Relaxed structures from a DFT study of an O vacancy near the interface of GeO2 on Ge(001)

They can include metastable forms and reference structures, such as a clean host or a free molecule. Learned potentials proposed many of the starting structures, and made any amorphous part.

A reaction's end (Ge124H8O63), relaxed in r2SCAN:
195
Lattice="11.3532 0 0 0 11.3532 0 0.4811 -0.3806 28.5721" pbc="T T T"
O 5.041 4.855 0.06
H 4.415 9.243 0.082
O 5.911 0.381 0.623
O 3.177 2.854 0.786
O 8.567 8.283 0.791
H 11.111 5.463 1.019
Ge 7.234 1.361 1.317
Ge 2.052 7.501 1.309
Ge 9.765 9.508 1.312
Ge 1.964 1.692 1.397
Ge 4.296 4.067 1.464
Ge 3.885 9.21 1.499
Ge 10.164 4.399 1.571
Ge 7.425 7.147 1.6
Ge 2.96 5.666 2.723
Ge 0.193 8.431 2.657
Ge 3.042 11.221 2.681
Ge 8.634 11.224 2.67
Ge 0.191 2.785 2.751
Ge 5.907 2.804 2.794
Ge 5.741 8.379 2.862
Ge 8.7 5.644 3.015
Ge 4.478 1.29 4.138
Ge 10.089 1.299 4.098
Ge 1.521 9.916 4.139
Ge 1.564 4.234 4.179
Ge 7.196 9.887 4.167
Ge 7.244 4.185 4.296
Ge 4.4 6.929 4.273
Ge 10.196 7.08 4.253
Ge 3.02 2.757 5.525
Ge 0.119 -0.069 5.595
Ge 5.843 -0.069 5.64
Ge 8.702 2.72 5.592
Ge 2.956 8.449 5.567
Ge 8.674 8.49 5.572
Ge 0.19 5.612 5.663
Ge 5.806 5.559 5.705
Ge 7.273 1.337 7.046
Ge 1.57 1.366 6.963
Ge 10.095 4.169 7.02
Ge 7.263 7.048 6.999
Ge 4.391 9.852 7.005
Ge 10.062 9.877 7.043
Ge 4.386 4.128 7.065
Ge 1.591 7.034 7.059
Ge 2.968 -0.064 8.391
Ge 0.172 2.76 8.428
Ge 8.66 5.61 8.404
Ge 5.829 8.442 8.424
Ge 11.486 8.437 8.445
Ge 8.663 -0.073 8.485
Ge 5.836 2.737 8.46
Ge 2.992 5.592 8.471
Ge 4.379 1.324 9.846
Ge 7.25 4.206 9.833
Ge 1.571 9.867 9.826
Ge 10.113 1.349 9.867
Ge 1.562 4.168 9.885
Ge 4.43 7.021 9.864
Ge 10.055 7.008 9.859
Ge 7.222 9.85 9.883
Ge 8.69 2.811 11.232
Ge 3 8.468 11.248
Ge 5.756 -0.1 11.272
Ge 11.524 -0.099 11.269
Ge 2.996 2.744 11.3
Ge 5.828 5.586 11.279
Ge 11.473 5.59 11.271
Ge 8.642 8.422 11.3
Ge 7.194 1.403 12.55
Ge 1.562 7.041 12.619
Ge 1.596 1.28 12.714
Ge 4.404 4.191 12.721
Ge 10.084 4.18 12.732
Ge 7.205 7.001 12.725
Ge 10.101 9.845 12.688
Ge 4.357 9.861 12.765
Ge 8.596 -0.006 13.909
Ge 5.845 2.741 14.094
Ge 11.537 2.703 14.085
Ge 2.933 5.64 14.066
Ge 8.65 5.614 14.14
Ge 11.558 8.411 14.115
Ge 5.75 8.402 14.153
Ge 2.956 -0.097 14.271
Ge 7.267 9.897 15.341
Ge 10.037 1.275 15.402
Ge 1.592 4.159 15.472
Ge 7.252 4.151 15.537
Ge 10.142 6.983 15.534
Ge 4.496 1.321 15.598
Ge 4.226 7.054 15.615
Ge 1.518 9.789 15.737
Ge 9.127 8.947 16.569
Ge 10.842 10.765 16.733
Ge 8.938 2.913 16.838
Ge 5.624 5.462 16.79
Ge 5.971 -0.139 16.894
Ge 3.326 3.088 16.866
Ge 11.325 5.307 16.876
Ge 2.913 8.434 17.315
O 10.091 4.133 17.367
O 4.462 4.309 17.527
H 6.869 0.709 17.793
O 6.545 6.436 17.974
H 0.596 5.736 18.182
O 8.422 8.787 18.199
O 2.536 2.412 18.301
O 10.702 0.112 18.371
O 8.473 2.186 18.398
Ge 4.654 9.804 18.377
O 2.101 7.5 18.667
O 10.699 7.474 19.425
O 3.87 11.025 19.378
O 6.632 3.883 19.484
Ge 6.368 7.222 19.526
O 5.592 8.774 19.469
Ge 9.186 8.337 19.702
O 1.045 9.784 19.781
Ge 8.152 3.058 19.871
Ge 0.962 8.041 19.902
Ge 10.966 10.782 19.949
Ge 2.458 2.93 19.963
O 0.927 3.718 20.198
O 3.693 4.102 20.319
O 9.471 4.111 20.294
O 7.907 7.374 20.399
O 5.371 6.194 20.543
Ge 5.367 4.452 20.573
O 9.637 9.797 20.571
Ge 3.823 0.31 20.988
O 11.282 0.784 20.959
O 2.589 1.54 20.999
O 7.909 2.002 21.246
O 5.395 0.992 21.32
Ge 10.915 3.937 21.263
O 1.276 7.67 21.583
O 11.02 5.472 22.027
O 5.846 3.781 22.137
Ge 6.416 2.111 22.165
O 3.381 10.471 22.166
H 6.349 6.781 22.345
O 5.902 9.27 22.313
O 10.789 2.841 22.613
Ge 11.202 1.15 22.662
Ge 0.508 6.72 22.862
H 6.688 9.279 22.877
O 9.972 0.125 23.303
Ge 4.49 9.685 23.264
O 3.488 2.709 23.548
O 1.254 0.942 23.686
O 10.49 7.45 23.725
O 6.74 1.722 23.821
H 3.879 3.542 23.847
Ge 6.333 6.549 23.815
O 1.817 6.221 23.924
O 3.474 8.459 23.939
O 4.726 5.835 24.24
O 7.902 5.811 24.234
O 4.973 10.822 24.513
Ge 2.189 2.133 24.561
Ge 3.324 6.855 24.599
O 7.858 10.54 24.634
Ge 6.49 0.286 24.77
Ge 9.4 6.561 24.82
O 6.31 8.049 24.788
Ge 9.499 -0.197 24.957
O 1.2 3.489 25.006
O 10.38 5.227 25.315
O 10.493 9.844 25.536
H 9.507 1.011 25.869
O 2.92 1.359 25.939
O 8.841 7.662 26.09
Ge 11.499 4.225 26.162
O 3.141 6.903 26.339
Ge 7.123 7.98 26.341
O 6.422 0.804 26.439
O 1.731 10.088 26.536
O 10.555 2.965 26.944
O 11.771 7.687 26.944
Ge 11.5 9.416 26.88
Ge 2.66 0.096 27.091
O 6.402 6.583 27.115
O 1.139 5.069 27.336
O 6.802 9.422 27.263
Ge 1.803 6.706 27.474
O 8.185 4.376 27.613
O 4.191 10.788 27.615
Ge 5.931 10.925 27.573
Ge 9.385 3.24 28.247
Ge 6.972 5.448 28.335
O 10.786 9.935 28.396
O 1.755 0.712 28.458
O 8.597 1.677 28.513

A reaction's end (Ge124H8O63), relaxed in r2SCAN:
195
Lattice="11.3532 0 0 0 11.3532 0 0.4811 -0.3806 28.5721" pbc="T T T"
O 4.995 4.85 0.116
H 4.35 9.267 0.053
O 5.795 0.612 0.573
O 3.161 2.834 0.828
O 8.577 8.23 0.796
H 11.159 5.433 1.023
Ge 7.225 1.381 1.306
Ge 2.028 7.425 1.286
Ge 9.756 9.478 1.318
Ge 1.968 1.653 1.435
Ge 4.283 4.032 1.518
Ge 10.19 4.362 1.52
Ge 3.861 9.158 1.478
Ge 7.451 7.112 1.663
Ge 0.196 8.395 2.654
Ge 3.055 11.174 2.693
Ge 8.6 11.191 2.652
Ge 0.18 2.749 2.754
Ge 5.925 2.792 2.828
Ge 2.944 5.631 2.755
Ge 5.732 8.353 2.859
Ge 8.747 5.592 3.022
Ge 4.494 1.252 4.149
Ge 10.072 1.26 4.089
Ge 1.528 9.876 4.145
Ge 1.552 4.192 4.197
Ge 7.186 9.857 4.172
Ge 7.266 4.167 4.318
Ge 4.399 6.904 4.281
Ge 10.22 7.043 4.264
Ge 3.025 2.717 5.531
Ge 8.712 2.684 5.604
Ge 2.963 8.418 5.582
Ge 8.68 8.453 5.568
Ge 0.117 11.249 5.588
Ge 5.818 5.54 5.714
Ge 0.203 5.579 5.687
Ge 5.853 11.252 5.659
Ge 1.576 1.323 6.968
Ge 10.107 4.13 7.034
Ge 7.277 7.019 7.013
Ge 4.406 9.814 7.019
Ge 10.073 9.838 7.044
Ge 7.29 1.301 7.06
Ge 4.402 4.092 7.067
Ge 1.612 6.997 7.076
Ge 2.982 -0.103 8.398
Ge 0.187 2.722 8.441
Ge 8.674 5.572 8.413
Ge 5.846 8.409 8.444
Ge 8.683 -0.11 8.495
Ge 5.852 2.701 8.467
Ge 3.015 5.553 8.484
Ge 0.149 8.401 8.451
Ge 7.27 4.164 9.842
Ge 1.596 9.822 9.835
Ge 4.398 1.285 9.851
Ge 10.133 1.308 9.885
Ge 1.584 4.127 9.895
Ge 4.457 6.976 9.883
Ge 10.078 6.967 9.863
Ge 7.246 9.818 9.898
Ge 8.709 2.775 11.25
Ge 0.206 -0.138 11.278
Ge 5.779 -0.131 11.285
Ge 3.021 2.703 11.306
Ge 5.855 5.536 11.297
Ge 11.496 5.552 11.282
Ge 3.024 8.423 11.264
Ge 8.67 8.381 11.302
Ge 7.206 1.378 12.576
Ge 1.592 6.99 12.639
Ge 1.632 1.241 12.727
Ge 4.428 4.137 12.737
Ge 10.111 4.144 12.748
Ge 7.243 6.955 12.726
Ge 10.142 9.797 12.684
Ge 4.389 9.82 12.775
Ge 8.636 -0.05 13.884
Ge 5.853 2.703 14.146
Ge 11.575 2.666 14.094
Ge 2.964 5.577 14.085
Ge 5.788 8.348 14.148
Ge 0.243 8.37 14.132
Ge 8.687 5.586 14.161
Ge 3.002 -0.129 14.286
Ge 7.33 9.837 15.303
Ge 10.069 1.224 15.381
Ge 1.642 4.089 15.508
Ge 7.271 4.14 15.559
Ge 10.195 6.939 15.563
Ge 4.276 6.99 15.611
Ge 4.53 1.252 15.672
Ge 1.577 9.752 15.741
Ge 9.179 8.918 16.565
Ge 10.897 10.736 16.723
Ge 8.95 2.861 16.793
Ge 11.368 5.242 16.896
Ge 5.641 5.423 16.863
Ge 6.054 11.108 16.889
Ge 3.345 3.017 16.962
O 10.106 4.076 17.317
Ge 2.985 8.373 17.293
O 4.503 4.241 17.562
H 6.944 0.596 17.802
O 6.4 6.447 18.118
H 0.599 5.617 18.238
O 8.432 8.808 18.188
O 8.441 2.163 18.348
O 10.776 0.116 18.354
O 2.525 2.467 18.434
Ge 4.75 9.697 18.382
O 2.142 7.43 18.618
O 3.996 11.065 19.217
O 10.733 7.486 19.324
O 6.805 3.987 19.615
O 5.617 8.756 19.643
Ge 6.399 7.185 19.697
Ge 9.234 8.342 19.664
O 1.128 9.749 19.726
Ge 8.278 3.037 19.845
Ge 1.002 8.004 19.827
Ge 11.072 10.774 19.917
Ge 2.636 2.893 20.128
O 9.705 3.982 20.154
O 3.906 4.061 20.369
O 8.001 7.38 20.424
O 9.726 9.797 20.535
O 1.185 3.742 20.568
Ge 5.548 4.423 20.779
Ge 4.015 0.188 20.89
O 5.597 6.178 20.905
O 11.4 0.744 20.966
O 2.789 1.421 21.063
O 5.573 0.933 21.159
O 8.075 1.923 21.177
H 7.132 10.572 21.203
Ge 10.985 3.894 21.337
O 1.264 7.586 21.5
O 3.762 10.074 21.785
Ge 6.603 1.947 22.138
O 10.888 5.443 22.086
O 7.301 10.282 22.106
H 8.265 10.279 22.188
O 5.984 3.593 22.256
O 10.656 2.758 22.617
Ge 11.168 1.095 22.661
Ge 0.406 6.752 22.799
Ge 4.603 9.344 23.152
O 9.974 -0.005 23.263
O 3.351 2.796 23.558
O 10.406 7.606 23.569
O 1.211 0.95 23.704
O 7.642 6.567 23.689
Ge 6.035 7.359 23.73
O 6.987 1.522 23.763
H 3.879 3.503 23.95
O 1.656 6.292 23.935
O 4.658 6.206 23.989
O 3.22 8.657 24.036
O 5.071 10.782 24.066
Ge 6.584 0.058 24.621
Ge 2.059 2.213 24.576
Ge 9.196 6.785 24.58
Ge 3.159 6.988 24.556
O 7.974 10.351 24.773
O 0.974 3.55 24.86
Ge 9.564 -0.258 24.966
O 10.032 5.303 25.054
O 6.025 8.318 25.231
O 10.566 9.804 25.545
H 9.604 1.01 25.789
Ge 11.216 4.347 25.936
O 2.782 1.486 25.991
O 8.747 7.663 26.043
O 6.376 0.666 26.259
O 3.064 6.777 26.294
Ge 7.107 8.046 26.558
O 1.754 10.12 26.552
O 10.352 3.045 26.749
Ge 11.541 9.442 26.923
O 11.761 7.719 26.98
Ge 2.663 0.145 27.088
O 0.853 5.105 27.176
O 6.4 6.631 27.293
Ge 1.72 6.629 27.432
O 4.202 10.794 27.519
O 6.926 9.471 27.567
Ge 5.947 10.951 27.556
O 8.107 4.361 27.654
Ge 9.36 3.246 28.194
Ge 6.944 5.426 28.443
O 10.781 9.945 28.423
O 1.767 0.686 28.493
O 8.628 1.663 28.511

A reaction's end (Ge124H8O63), relaxed in r2SCAN:
195
Lattice="11.3532 0 0 0 11.3532 0 0.4811 -0.3806 28.5721" pbc="T T T"
O 4.996 4.85 0.115
H 4.347 9.269 0.053
O 5.796 0.612 0.573
O 3.16 2.835 0.827
O 8.577 8.23 0.796
H 11.159 5.435 1.024
Ge 7.225 1.382 1.306
Ge 2.027 7.425 1.286
Ge 9.756 9.479 1.318
Ge 1.967 1.654 1.435
Ge 4.282 4.033 1.517
Ge 10.189 4.364 1.519
Ge 3.859 9.158 1.478
Ge 7.45 7.112 1.663
Ge 0.195 8.396 2.654
Ge 3.054 11.175 2.693
Ge 8.599 11.192 2.652
Ge 0.179 2.75 2.754
Ge 5.924 2.792 2.828
Ge 2.943 5.631 2.755
Ge 5.731 8.354 2.858
Ge 8.746 5.593 3.021
Ge 4.492 1.253 4.149
Ge 10.071 1.261 4.089
Ge 1.526 9.877 4.145
Ge 1.551 4.193 4.196
Ge 7.185 9.858 4.172
Ge 7.265 4.168 4.318
Ge 4.398 6.905 4.28
Ge 10.219 7.044 4.264
Ge 3.024 2.718 5.531
Ge 8.71 2.685 5.603
Ge 2.962 8.419 5.581
Ge 8.678 8.454 5.568
Ge 0.115 11.25 5.588
Ge 5.816 5.541 5.714
Ge 0.202 5.58 5.687
Ge 5.852 11.253 5.659
Ge 1.574 1.324 6.968
Ge 10.106 4.131 7.033
Ge 7.275 7.02 7.012
Ge 4.404 9.815 7.018
Ge 10.071 9.839 7.044
Ge 7.288 1.302 7.06
Ge 4.4 4.093 7.067
Ge 1.61 6.998 7.076
Ge 2.98 -0.102 8.398
Ge 0.185 2.723 8.441
Ge 8.672 5.573 8.412
Ge 5.844 8.41 8.443
Ge 8.682 -0.109 8.495
Ge 5.85 2.702 8.467
Ge 3.013 5.555 8.484
Ge 0.147 8.402 8.451
Ge 7.268 4.165 9.842
Ge 1.594 9.823 9.835
Ge 4.396 1.286 9.85
Ge 10.132 1.309 9.885
Ge 1.582 4.128 9.895
Ge 4.455 6.977 9.883
Ge 10.077 6.968 9.863
Ge 7.245 9.819 9.898
Ge 8.707 2.776 11.25
Ge 0.204 -0.137 11.278
Ge 5.778 -0.13 11.285
Ge 3.019 2.704 11.306
Ge 5.854 5.537 11.297
Ge 11.495 5.553 11.282
Ge 3.023 8.424 11.264
Ge 8.668 8.382 11.301
Ge 7.205 1.378 12.575
Ge 1.591 6.99 12.639
Ge 1.631 1.242 12.727
Ge 4.427 4.138 12.736
Ge 10.11 4.144 12.748
Ge 7.242 6.956 12.726
Ge 10.141 9.797 12.683
Ge 4.388 9.821 12.775
Ge 8.636 -0.049 13.884
Ge 5.852 2.703 14.145
Ge 11.574 2.667 14.094
Ge 2.963 5.578 14.085
Ge 5.787 8.349 14.148
Ge 0.242 8.371 14.131
Ge 8.686 5.587 14.161
Ge 3.001 -0.128 14.286
Ge 7.33 9.838 15.304
Ge 10.069 1.225 15.38
Ge 1.641 4.089 15.508
Ge 7.27 4.139 15.558
Ge 10.194 6.94 15.563
Ge 4.276 6.99 15.611
Ge 4.53 1.253 15.672
Ge 1.577 9.753 15.741
Ge 9.178 8.918 16.565
Ge 10.897 10.736 16.723
Ge 8.95 2.861 16.793
Ge 11.367 5.243 16.896
Ge 5.642 5.423 16.863
Ge 6.054 11.109 16.89
Ge 3.344 3.018 16.962
O 10.104 4.077 17.317
Ge 2.985 8.373 17.293
O 4.503 4.241 17.562
H 6.943 0.597 17.805
O 6.405 6.443 18.118
H 0.598 5.616 18.239
O 8.432 8.808 18.188
O 8.443 2.162 18.347
O 10.778 0.117 18.354
O 2.525 2.466 18.434
Ge 4.75 9.697 18.382
O 2.143 7.429 18.617
O 3.997 11.065 19.218
O 10.733 7.485 19.324
O 6.807 3.983 19.615
O 5.618 8.754 19.642
Ge 6.401 7.184 19.696
Ge 9.235 8.342 19.664
O 1.129 9.748 19.725
Ge 8.281 3.035 19.845
Ge 1.002 8.004 19.827
Ge 11.074 10.774 19.917
Ge 2.638 2.892 20.129
O 9.707 3.981 20.153
O 3.909 4.059 20.369
O 8.002 7.38 20.425
O 9.726 9.797 20.533
O 1.188 3.742 20.57
Ge 5.55 4.421 20.778
Ge 4.017 0.187 20.891
O 5.599 6.176 20.904
O 11.402 0.743 20.966
O 2.791 1.419 21.064
O 5.575 0.933 21.158
O 8.079 1.921 21.178
H 7.13 10.555 21.203
Ge 10.986 3.893 21.337
O 1.264 7.585 21.499
O 3.766 10.071 21.784
Ge 6.606 1.946 22.138
O 10.888 5.442 22.086
O 7.303 10.275 22.108
H 8.267 10.276 22.186
O 5.987 3.592 22.255
O 10.657 2.757 22.617
Ge 11.17 1.094 22.661
Ge 0.406 6.752 22.798
Ge 4.604 9.344 23.154
O 9.975 -0.006 23.263
O 3.354 2.795 23.558
O 10.406 7.606 23.568
O 1.212 0.95 23.705
O 7.642 6.565 23.689
Ge 6.036 7.358 23.729
O 6.989 1.522 23.763
H 3.882 3.502 23.949
O 1.656 6.293 23.935
O 4.658 6.206 23.987
O 3.22 8.657 24.037
O 5.071 10.784 24.067
Ge 6.585 0.058 24.622
Ge 2.061 2.214 24.576
Ge 9.197 6.786 24.579
Ge 3.159 6.988 24.555
O 7.974 10.352 24.773
O 0.976 3.551 24.859
Ge 9.565 -0.259 24.965
O 10.033 5.303 25.053
O 6.026 8.319 25.229
O 10.566 9.802 25.544
H 9.608 1.008 25.791
Ge 11.217 4.347 25.935
O 2.782 1.488 25.991
O 8.747 7.663 26.041
O 6.377 0.668 26.26
O 3.065 6.776 26.293
Ge 7.106 8.047 26.557
O 1.753 10.121 26.551
O 10.352 3.045 26.748
Ge 11.542 9.442 26.922
O 11.762 7.719 26.979
Ge 2.663 0.146 27.088
O 0.853 5.105 27.176
O 6.4 6.631 27.292
Ge 1.721 6.628 27.432
O 4.203 10.796 27.518
O 6.925 9.471 27.566
Ge 5.948 10.952 27.556
O 8.107 4.362 27.652
Ge 9.361 3.246 28.193
Ge 6.944 5.426 28.442
O 10.782 9.945 28.423
O 1.767 0.685 28.493
O 8.628 1.664 28.511

A reaction's end (Ge124H8O63), relaxed in r2SCAN:
195
Lattice="11.3532 0 0 0 11.3532 0 0.4811 -0.3806 28.5721" pbc="T T T"
O 5.057 4.818 0.079
H 4.421 9.261 0.087
O 5.822 0.543 0.639
O 3.179 2.839 0.809
O 8.573 8.232 0.807
H 11.136 5.452 1.05
Ge 7.232 1.383 1.338
Ge 2.064 7.485 1.285
Ge 9.763 9.477 1.296
Ge 1.979 1.671 1.433
Ge 4.303 4.044 1.487
Ge 3.897 9.194 1.502
Ge 10.186 4.379 1.577
Ge 7.448 7.11 1.666
Ge 0.207 8.419 2.645
Ge 2.964 5.655 2.724
Ge 3.067 11.203 2.702
Ge 8.63 11.201 2.653
Ge 0.201 2.767 2.769
Ge 5.924 2.81 2.833
Ge 5.749 8.364 2.877
Ge 8.739 5.614 3.052
Ge 10.088 1.276 4.095
Ge 1.534 9.899 4.143
Ge 4.499 1.277 4.157
Ge 1.576 4.221 4.187
Ge 7.206 9.875 4.173
Ge 7.261 4.18 4.331
Ge 4.402 6.915 4.28
Ge 10.229 7.07 4.265
Ge 3.033 2.744 5.532
Ge 8.715 2.699 5.605
Ge 2.964 8.434 5.576
Ge 8.691 8.476 5.572
Ge 0.125 11.268 5.593
Ge 0.213 5.6 5.677
Ge 5.814 5.557 5.72
Ge 5.861 11.27 5.655
Ge 1.578 1.352 6.963
Ge 10.111 4.155 7.026
Ge 7.277 7.043 7.005
Ge 4.404 9.836 7.012
Ge 10.075 9.862 7.047
Ge 7.289 1.321 7.061
Ge 4.398 4.115 7.072
Ge 1.609 7.02 7.074
Ge 2.978 -0.076 8.392
Ge 0.186 2.746 8.435
Ge 8.671 5.597 8.404
Ge 0.145 8.423 8.447
Ge 5.844 8.432 8.435
Ge 8.679 -0.089 8.494
Ge 5.848 2.724 8.464
Ge 3.009 5.577 8.482
Ge 4.392 1.311 9.846
Ge 7.262 4.194 9.832
Ge 1.582 9.854 9.825
Ge 10.127 1.334 9.874
Ge 1.577 4.153 9.892
Ge 4.448 7.004 9.872
Ge 10.066 6.997 9.859
Ge 7.238 9.841 9.894
Ge 8.698 2.799 11.229
Ge 3.014 8.457 11.242
Ge 5.769 -0.108 11.277
Ge 11.538 -0.116 11.274
Ge 3.013 2.728 11.303
Ge 5.846 5.569 11.287
Ge 11.482 5.579 11.269
Ge 8.66 8.412 11.305
Ge 7.204 1.4 12.557
Ge 1.57 7.037 12.608
Ge 1.615 1.26 12.713
Ge 4.421 4.171 12.727
Ge 10.09 4.168 12.724
Ge 7.223 6.991 12.724
Ge 10.115 9.835 12.702
Ge 4.369 9.848 12.761
Ge 8.604 -0.01 13.915
Ge 2.941 5.631 14.043
Ge 5.858 2.724 14.118
Ge 11.544 2.685 14.061
Ge 8.666 5.606 14.138
Ge 5.764 8.391 14.144
Ge 11.585 8.403 14.125
Ge 2.974 -0.117 14.275
Ge 7.266 9.892 15.342
Ge 10.058 1.268 15.399
Ge 1.596 4.143 15.429
Ge 7.27 4.152 15.546
Ge 10.164 6.969 15.531
Ge 4.511 1.282 15.622
Ge 4.239 7.038 15.587
Ge 1.552 9.775 15.76
Ge 9.145 8.947 16.535
Ge 10.864 10.76 16.737
Ge 8.966 2.916 16.825
Ge 3.309 3.065 16.828
Ge 5.608 5.443 16.78
Ge 5.986 -0.175 16.945
Ge 11.354 5.288 16.859
Ge 2.975 8.408 17.32
O 10.121 4.124 17.381
O 4.446 4.281 17.486
H 6.903 0.696 17.803
O 6.411 6.466 18.003
H 0.67 5.704 18.146
O 8.427 8.807 18.164
O 2.481 2.447 18.268
O 10.678 0.093 18.381
O 8.467 2.182 18.366
Ge 4.692 9.76 18.466
O 2.164 7.455 18.661
O 10.74 7.436 19.306
O 3.807 10.946 19.428
O 6.586 3.847 19.473
Ge 6.356 7.168 19.595
Ge 9.234 8.292 19.616
O 5.617 8.753 19.621
O 1.054 9.748 19.694
Ge 8.109 3.024 19.846
Ge 0.981 8.008 19.844
Ge 2.426 3.006 19.917
Ge 10.981 10.738 19.942
O 0.885 3.77 20.174
O 3.659 4.193 20.245
O 9.406 4.091 20.303
O 8.008 7.231 20.269
Ge 5.343 4.403 20.599
O 9.677 9.709 20.556
O 5.482 6.135 20.704
Ge 3.716 0.315 21.008
O 11.327 0.703 20.987
O 2.594 1.637 20.963
O 7.851 1.903 21.16
Ge 10.87 3.939 21.247
O 5.365 0.771 21.39
O 1.229 7.661 21.539
O 10.94 5.472 22.029
H 7.517 7.39 21.965
Ge 6.389 1.967 22.131
O 5.741 3.606 22.115
O 3.095 10.617 22.236
H 5.22 8.992 22.373
O 6.818 7.825 22.481
O 10.75 2.816 22.57
Ge 11.139 1.12 22.671
Ge 0.462 6.724 22.83
Ge 4.218 9.699 23.238
O 9.87 0.129 23.287
O 3.405 2.621 23.536
O 10.467 7.472 23.715
O 1.129 0.93 23.774
O 6.811 1.604 23.768
H 3.85 3.431 23.814
O 1.802 6.226 23.848
O 4.732 6.209 23.882
Ge 6.362 6.931 23.901
O 7.818 5.97 24.222
O 3.154 8.673 24.179
O 4.916 10.854 24.378
Ge 3.252 6.975 24.537
Ge 2.107 2.125 24.591
Ge 6.469 0.184 24.725
O 7.849 10.45 24.719
Ge 9.367 6.625 24.831
Ge 9.472 -0.227 24.96
O 1.157 3.533 24.974
O 6.139 8.192 25.106
O 10.282 5.235 25.308
O 10.536 9.844 25.489
H 9.501 0.977 25.877
O 2.834 1.403 25.999
Ge 11.441 4.245 26.135
O 8.836 7.71 26.127
O 3.162 6.712 26.269
O 6.379 0.769 26.379
Ge 7.147 8.052 26.527
O 1.744 10.08 26.568
Ge 11.512 9.397 26.846
O 10.528 2.962 26.916
O 0.467 7.672 26.855
Ge 2.654 0.096 27.118
O 1.062 5.068 27.338
O 6.446 6.63 27.269
Ge 1.82 6.668 27.426
O 6.902 9.489 27.485
O 8.195 4.375 27.641
O 4.196 10.772 27.588
Ge 5.933 10.969 27.601
Ge 9.398 3.232 28.251
Ge 6.993 5.418 28.417
O 10.764 9.874 28.361
O 1.76 0.672 28.511
O 8.61 1.672 28.53
